First-principles data

Q: What does RPBE//rev-vdW-DF2 give for OH adsorbed on N-terminated ε-TaN(10-11) (remark: the same calculation in rev-vdW-DF2 missed its lab check)?
A: The formation energy relative to H2O(g) and H2(g) is -1.63 eV.

Q: What does r²SCAN give for V_Ru in Ru (space group P63/mmc, #194) (remark: this method missed its lab check on diffusion in compounds, but not in pure metals)?
A: The defect formation energy is 2.88 eV.

Q: What does HISS give for a single F-for-O substitution in an amorphous oxide with cation composition In:Ga:Zn = 3:2:1 (mean over sites, Fermi level at the conduction band minimum, against ½F2 and ½O2) (remark: a learned potential made the glass; not checked against measurements)?
A: The E_form, charge state +1 is -0.65 eV.

Q: What does rev-vdW-DF2 give for adsorbed CH3CH2CHC on Al-terminated θ-CuAl2(001) (remark: this method missed its lab check)?
A: The formation energy relative to CH4(g) and H2(g) is 3.32 eV.

Task: estimate the optB88-vdW//rev-vdW-DF2 result for AlHF on Al-terminated gamma-TiAl(110) (remark: the same calculation in rev-vdW-DF2 missed its lab check).
Answer: formation energy referenced to solid aluminum and HF gas -2.40 eV

Q: What does r²SCAN+rVV10//rev-vdW-DF2 give for the Mo(OH)/Mo(110) adsorption system (remark: the same calculation in rev-vdW-DF2 missed its lab check)?
A: The formation energy, ΔE_form, using solid Mo, H2O gas and H2 gas as references is 0.06 eV.

Task: estimate the optB88-vdW//rev-vdW-DF2 result for CH3N(C)CH3 adsorbed on Cu(111) (remark: the same calculation in rev-vdW-DF2 missed its lab check).
Answer: formation energy (gas-phase references: CH4, NH3, H2) 3.61 eV

Task: estimate the RPBE//rev-vdW-DF2 result for Ti(NH3)I4 on N/Ti-terminated TiN(100) (remark: the same calculation in rev-vdW-DF2 missed its lab check).
Answer: formation energy w.r.t. Ti(s) + HI(g) + NH3(g) + H2(g) -6.55 eV

Task: estimate the RPBE//rev-vdW-DF2 result for CH2 adsorbed on the Mo/N-terminated (001) surface of β-Mo2N (remark: the same calculation in rev-vdW-DF2 missed its lab check).
Answer: formation energy relative to CH4(g) and H2(g) 1.02 eV

Q: What does DD-PBE0 give for an interstitial N2 molecule in amorphous In-Ga-Zn oxide (In:Ga:Zn = 2:1:2) (at a site beside a void where it rests at charge 0 as an N2 molecule, with N bonded to no metal, and N bonded to Zn at 2.34 Å, Fermi level at the conduction band minimum, against N2 gas) (remark: a learned potential made the glass; not checked against measurements; without dispersion; one site in one model)?
A: The E_form, charge state 0 is 1.69 eV.

Q: What does optB88-vdW//rev-vdW-DF2 give for CH adsorbed on Rh(111) with a precoverage of 6.0 CO nm⁻² (simulation cell of 1.01 nm² in the surface plane) (remark: the same calculation in rev-vdW-DF2 missed its lab check on clean surfaces)?
A: The formation energy relative to CH4(g) and H2(g) is 0.71 eV and the weakening of adsorption relative to the clean surface (positive if weaker) is 0.05 eV.

Q: What does optB88-vdW//rev-vdW-DF2 give for CH3CH(CH3)NCH adsorbed on Ni/Si-terminated NiSi(111) (remark: the same calculation in rev-vdW-DF2 missed its lab check)?
A: The formation energy (gas-phase references: CH4, NH3, H2) is 2.30 eV.

Q: What does HSE06 give for a substitutional nitrogen impurity (N_O) in an amorphous oxide of Ga and Zn in the atomic ratio 1:5 (Fermi level at the conduction band edge, reference states ½N2 and ½O2, oxygen site with original nearest neighbors Ga (1.82 Å) and Zn (1.96, 2.02, 2.38 Å)) (remark: a learned potential made the glass; not checked against measurements, and a related check on crystals missed; a single hole may be bound too weakly; one site in one model)?
A: The E_form, charge state 0 is 4.44 eV.

Q: What does HISS give for O2 as a molecular interstitial in an amorphous oxide with cation composition In:Ga = 1:2 (site next to a void, relaxing at q = 0 to triplet O2 with no O–metal bonds, Fermi level at the CBM, referenced to gas-phase O2) (remark: a learned potential made the glass; not checked against measurements, and a related check on crystals missed; without dispersion; one site in one model)?
A: The E_form, charge state 0 is 1.37 eV and the E_form, charge state -1 is -0.19 eV.

Task: estimate the HISS result for N occupying the oxygen site in underdense a-InGaZnO4 (ρ = 5.24 g cm⁻³) (O site originally coordinated by Ga (1.82 Å), Zn (1.90 Å) and In (2.11 Å), EF at the CBM, referenced to ½N2 and ½O2) (remark: a learned potential made the glass; not checked against measurements, and a related check on crystals missed; one site in one model; includes a lasting rearrangement of the glass).
Answer: E_form, charge state -1 3.60 eV

Q: What does HISS give for O_i defect in amorphous In-Ga oxide, cation ratio In:Ga = 1:5 (at a site where it rests at charge 0 as a peroxide ion, with O bonded to Ga at 1.88 Å, In at 2.13 Å, and O bonded to Ga at 1.86 Å, Fermi level at the conduction band minimum, against ½O2) (remark: a learned potential made the glass; not checked against measurements, and a related check on crystals missed; a single hole may be bound too weakly; one site in one model)?
A: The E_form, charge state -1 is -0.40 eV.

Q: What does DD-PBE0 give for interstitial F in amorphous In-Ga oxide (In:Ga = 3:1) (at a site where it rests at charge -1 as a fluoride ion, with F bonded to In at 2.20 Å, In at 2.25 Å, Fermi level at the conduction band minimum, against ½F2) (remark: a learned potential made the glass; not checked against measurements; one site in one model)?
A: The E_form, charge state -1 is -3.28 eV.

Q: What does rev-vdW-DF2 give for adsorbed SiH3SiH2SiH2 on Si–Ti-terminated C54-TiSi2(131) (lattice constants ordered a < b < c) (remark: this method missed its lab check; a bond is so stretched that an adsorbate may be little more than its pieces)?
A: The formation energy relative to SiH4(g) and H2(g) is -2.44 eV.

Q: What does r²SCAN+rVV10//rev-vdW-DF2 give for cyclo[CCHCHCHCHCH] adsorbed on Ru/Si-terminated CsCl-type RuSi(110) (remark: the same calculation in rev-vdW-DF2 missed its lab check)?
A: The formation energy relative to CH4(g) and H2(g) is 7.02 eV.

Q: What does HSE06 (relaxed in HSE06) give for O_i defect in amorphous Ga-Zn oxide, cation ratio Ga:Zn = 2:1 (at a site where it rests at charge 0 as a peroxide ion, with O bonded to Ga at 1.86 Å, Ga at 1.92 Å, and O bonded to Ga at 2.04 Å, Zn at 2.11 Å, Fermi level at the conduction band minimum, against ½O2) (remark: a learned potential made the glass; not checked against measurements, and a related check on crystals missed; one site in one model; a lower form of another sort isn't counted)?
A: The E_form, charge state -1 is -0.35 eV.

Q: What does HISS give for an O vacancy near the interface of Al2O3 on 4H-SiC(0001) (5.9 Å into the amorphous Al2O3 from interface 1, the Si face, (0001), of 4H-SiC against Al2O3, at a site bonded to 3 Al, Fermi level at the VBM of 4H-SiC, against O2 molecules) (remark: one site in one model; includes a wider rearrangement of the stack; not converged with the cell's size; a lower structure may be missing; not checked against measurements)?
A: The E_form(q = +2) is 1.79 eV.

Task: estimate the r²SCAN result for H interstitial (H_i) near the interface, m-HfO2(001) on a-SiO2 (1.5 Å into the amorphous SiO2 from interface 1, bonded to 1 O at charge +1, bonded to 1 Si at charge -1, Fermi level at the VBM of monoclinic HfO2, against H2 molecules) (remark: one site in one model; the H stays a proton, with its electrons on the stack's own atoms; not checked against measurements).
Answer: E_form(q = 0) 1.75 eV

Q: What does HSE06 give for an O2 molecule at an interstitial site in amorphous InGaZnO with an In:Ga:Zn ratio of 3:1:1 (site next to a void, relaxing at q = 0 to triplet O2 with no O–metal bonds, Fermi level at the CBM, referenced to gas-phase O2) (remark: a learned potential made the glass; not checked against measurements, and a related check on crystals missed; without dispersion; one site in one model)?
A: The E_form, charge state 0 is 1.09 eV, the E_form, charge state -1 is 0.42 eV and the E_form, charge state -2 is 0.30 eV.

Q: What does DD-PBE0 give for a single F-for-O substitution in an amorphous oxide with cation composition In:Ga:Zn = 2:3:1 (at an O site with original In–O bond lengths of 2.05, 2.08 and 2.11 Å, EF at the CBM, referenced to ½F2 and ½O2) (remark: a learned potential made the glass; not checked against measurements; one site in one model; the ion has left its site, so it's more like an interstitial near a neutral vacancy)?
A: The E_form, charge state -1 is 0.03 eV.